r²SCAN+rVV10 predicts that the etch step (*Si)(*SiH)2Si(OH) + H2O2(g) → (*SiH)2Si(OH)2 + *Si(OH) (H2O2 breaking the Si-Si back bond) on H-covered Si(110) with one adatom bound to each topmost Si (1.25 nm² cell) has a length of the new Si-O bond in the product (shorter of two) of 1.67 Å and a length of the new Si-O bond in the product (longer of two) of 1.67 Å.
r²SCAN+rVV10 gives the reaction O-H* + SiH3(nBu) → O-SiH2(nBu)* + H2 (SiH3(nBu) = butylsilane) on amorphous SiO2 with 4.1 OH per nm² (1.45 nm² cell) (remark: one patch of a glass that a learned potential made; the slab has a lower form) a bond distance of the new Si-O bond in the final state of 1.67 Å.
r²SCAN+rVV10 gives the reaction NH2* + MeSO3H → O3SMe* + NH3 (MeSO3H = methanesulfonic acid) on a-Si3N4 with 4.3 NH2/nm² and 4.3 NH/nm² (1.16 nm² cell) (remark: its edge-sharing tetrahedra may be unusually reactive; one patch of a glass that a learned potential made; the slab has a lower form) a bond distance of the new Si-O bond in the final state of 1.69 Å.
r²SCAN+rVV10 predicts that the reaction O-SiMe2(NMe2)* + H2O → O-SiMe2(OH)* + HNMe2 (co-reactant's ligand exchange; following O-H* + SiMe2(NMe2)2 → O-SiMe2(NMe2)* + HNMe2; the grafted Si is bonded to one O of the surface) on hydroxylated α-Al2O3(0001), with 15.3 bridging OH per nm² (1.37 nm² cell) has a product-state bond length of the newly formed Si–O bond of 1.66 Å and a product-state bond length of the newly formed H–O bond of 0.97 Å.
r²SCAN+rVV10 predicts that the reaction O-H* + SiMe2(nBu)(NMe2) → O-SiMe2(nBu)* + HNMe2 (SiMe2(nBu)(NMe2) = butyl(dimethylamino)dimethylsilane) on amorphous HfO2 surface bearing 6.7 OH groups per nm² (1.19 nm² cell) (remark: one patch of a glass that a learned potential made) has a bond distance of the new Si-O bond in the final state of 1.67 Å.
r²SCAN+rVV10 gives the reaction O-H* + SiHCl3 → O-SiHCl2* + HCl (first ligand exchange) on a-InGaZnO4 slab with a surface OH concentration of 6.9 per nm² (1.16 nm² cell) (remark: one patch of a glass that a learned potential made) a product bond length r(Si–O) for the newly formed bond of 1.58 Å.
r²SCAN+rVV10 predicts that the reaction O-H* + SiMe2(NMe2)2 → O-SiMe2(NMe2)* + HNMe2 (SiMe2(NMe2)2 = bis(dimethylamino)dimethylsilane) on Cu2O(100) slab with 5.6 bridge-bonded OH per nm² (native Cu oxide model) (1.43 nm² cell) has a bond distance of the new Si-O bond in the final state of 1.65 Å.